First-principles data

When amorphous Ge0.38As0.31Te0.31 is calculated with r²SCAN+rVV10 (remark: a learned potential made the glass), the cv (harmonic, 500 K) is 0.272 kJ/(kg K) and the cv (harmonic, 600 K) is 0.273 kJ/(kg K).
We ran r²SCAN+rVV10 on amorphous Zn0.54Mg0.27Al0.19O1.095 (remark: a learned potential made the glass) and found that its cv (harmonic, 100 K) is 0.249 kJ/(kg K), its cv (harmonic, 150 K) is 0.377 kJ/(kg K), its cv (harmonic, 200 K) is 0.478 kJ/(kg K), its cv (harmonic, 250 K) is 0.554 kJ/(kg K), its cv (harmonic, 300 K) is 0.609 kJ/(kg K) and its cv (harmonic, 400 K) is 0.681 kJ/(kg K).
We ran r²SCAN+rVV10 on amorphous In0.46Sn0.31Si0.17Ge0.06O1.77 (remark: a learned potential made the glass) and found that its cv (harmonic, 500 K) is 0.476 kJ/(kg K) and its cv (harmonic, 600 K) is 0.494 kJ/(kg K).
We ran r²SCAN+rVV10 on amorphous Ge0.37Sb0.05Se0.58 (remark: a learned potential made the glass) and found that its cv (harmonic, 100 K) is 0.220 kJ/(kg K), its cv (harmonic, 150 K) is 0.263 kJ/(kg K), its cv (harmonic, 200 K) is 0.283 kJ/(kg K), its cv (harmonic, 250 K) is 0.294 kJ/(kg K), its cv (harmonic, 300 K) is 0.301 kJ/(kg K) and its cv (harmonic, 400 K) is 0.308 kJ/(kg K).
We ran r²SCAN+rVV10 on amorphous Si0.77Al0.15Na0.08O1.805 (remark: a learned potential made the glass; the cells have voids) and found that its cv (harmonic, 500 K) is 0.983 kJ/(kg K) and its cv (harmonic, 600 K) is 1.05 kJ/(kg K).
When amorphous SiBaBYOxNy (Si:Ba:B:Y = 84:6:5:5, O:N = 78:22) is calculated with r²SCAN+rVV10 (remark: a learned potential made the glass), the cv (harmonic, 100 K) is 0.228 kJ/(kg K), the cv (harmonic, 150 K) is 0.356 kJ/(kg K), the cv (harmonic, 200 K) is 0.466 kJ/(kg K), the cv (harmonic, 250 K) is 0.559 kJ/(kg K), the cv (harmonic, 300 K) is 0.637 kJ/(kg K) and the cv (harmonic, 400 K) is 0.757 kJ/(kg K).
We ran r²SCAN+rVV10 on a-(SiO₂)₀.₆₈₄(B₂O₃)₀.₁₉₁(P₂O₅)₀.₁₂₅ (remark: a learned potential made the glass) and found that its cv (harmonic, 500 K) is 1.02 kJ/(kg K) and its cv (harmonic, 600 K) is 1.09 kJ/(kg K).
When amorphous Ge34Se30Te26S10 is calculated with r²SCAN+rVV10 (remark: a learned potential made the glass), the cv (harmonic, 500 K) is 0.288 kJ/(kg K) and the cv (harmonic, 600 K) is 0.290 kJ/(kg K).
We ran r²SCAN+rVV10 on amorphous Si62Mg17Ba11Al10 oxynitride with 20% N (remark: a learned potential made the glass) and found that its cv (harmonic, 500 K) is 0.808 kJ/(kg K) and its cv (harmonic, 600 K) is 0.855 kJ/(kg K).
We ran r²SCAN+rVV10 on amorphous Ge0.38As0.21Se0.41 (remark: a learned potential made the glass) and found that its cv (harmonic, 100 K) is 0.223 kJ/(kg K), its cv (harmonic, 150 K) is 0.270 kJ/(kg K), its cv (harmonic, 200 K) is 0.293 kJ/(kg K), its cv (harmonic, 250 K) is 0.305 kJ/(kg K), its cv (harmonic, 300 K) is 0.312 kJ/(kg K) and its cv (harmonic, 400 K) is 0.319 kJ/(kg K).
We ran DFT (r2SCAN) on amorphous Fe0.57Hf0.13Zr0.1B0.2 (remark: a learned potential made the glass) and found that its cv (harmonic, 500 K) is 0.356 kJ/(kg K) and its cv (harmonic, 600 K) is 0.362 kJ/(kg K).
We ran r²SCAN+rVV10 on amorphous Ti51Ta24Te25 oxide (remark: a learned potential made the glass) and found that its cv (harmonic, 100 K) is 0.176 kJ/(kg K), its cv (harmonic, 150 K) is 0.267 kJ/(kg K), its cv (harmonic, 200 K) is 0.338 kJ/(kg K), its cv (harmonic, 250 K) is 0.392 kJ/(kg K), its cv (harmonic, 300 K) is 0.431 kJ/(kg K) and its cv (harmonic, 400 K) is 0.483 kJ/(kg K).